First-principles data

Crystal; Symmetry; System; Theory; Remark; Result
diamond cubic Si; -; V_Si-Se_Si complex, charge 0, spin 1, about C3v symmetry, nucleus: Si with 4 Si at 2.35 to 2.37 Å, 2.37 Å from the atom with the most spin, mean of 6 alike; HSE06; the ground state is unsure; "net spin within the atom's Voronoi cell 0.048 electrons; PAW-sphere s spin population of the atom 0.003 electrons; site-projected net spin of p character (PAW sphere) 0.011 electrons; d-orbital spin population in the atom's PAW sphere 0.003 electrons"
4H-SiC; P63mc, no. 186; O_C center, 4H polytype, charge +1, spin 1/2, on the hexagonal site of C, about Cs symmetry, nucleus: Si with 4 C at 1.87 to 1.89 Å, 2.89 Å from the atom with the most spin, mean of 2 alike; DD-PBE0 on HSE06 geometries; -; net spin within the atom's Voronoi cell 0.028 electrons